DFT results

Au6CdZrSe4S2 (space group P1) by DFT (PBEsol) => average bond length from S to its 3 closest atoms 2.464 Å
HfSnTe2S2 (space group P2/m) by r²SCAN+D3(BJ) => average bond length from S to its 3 closest atoms 2.591 Å, average bond length from Te to its 3 closest atoms 2.905 Å
GaAlS3 (space group Cm) by DFT (PBEsol) => average bond length from S to its 3 closest atoms 2.365 Å
VMo3S8 (space group Pm) by r²SCAN+D3(BJ) => average bond length from S to its 3 closest atoms 2.408 Å
ordered HfSe1.5S0.5 (space group Cm) by PBE+D3(BJ) => average bond length from S to its 3 closest atoms 2.541 Å, average bond length from Se to its 3 closest atoms 2.669 Å
PbMg5S2Se4 (space group Cm) by DFT (r2SCAN) => average bond length from S to its 3 closest atoms 2.446 Å
Ge4SOSeTe (space group Pm) by r²SCAN+rVV10 => average bond length from S to its 3 closest atoms 2.428 Å, average bond length from O to its 3 closest atoms 2.018 Å
WMo3Te3S2Se3 (space group Pm) by r²SCAN+rVV10 => average bond length from S to its 3 closest atoms 2.421 Å, average bond length from Te to its 3 closest atoms 2.719 Å
ordered InSe0.25S0.75 (space group Pm) by DFT (PBEsol) => average bond length from S to its 3 closest atoms 2.560 Å, average bond length from Se to its 3 closest atoms 2.669 Å
HfZrS2O2 (space group Cmmm) by DFT (PBE) => average bond length from S to its 3 closest atoms 2.532 Å
zirconium disulphide (space group P21/c) by DFT (r2SCAN) => average bond length from S to its 3 closest atoms 2.610 Å
In6Se3Te2S (space group Cm) by PBE+D3(BJ) => average bond length from S to its 3 closest atoms 2.538 Å, average bond length from Te to its 3 closest atoms 2.831 Å
CdIn2Se3S (space group P1) by DFT (r2SCAN) => average bond length from S to its 3 closest atoms 2.515 Å
Sn3PtSe4S4 (space group C2/m) by DFT (PBEsol) => average bond length from S to its 3 closest atoms 2.514 Å, average bond length from Se to its 3 closest atoms 2.674 Å
Hf3ZrTeS4Se3 (space group Cm) by r²SCAN+D3(BJ) => average bond length from S to its 3 closest atoms 2.553 Å, average bond length from Te to its 3 closest atoms 2.887 Å
W4TeS3Se4 (space group Pm) by r²SCAN+rVV10 => average bond length from S to its 3 closest atoms 2.414 Å, average bond length from Te to its 3 closest atoms 2.712 Å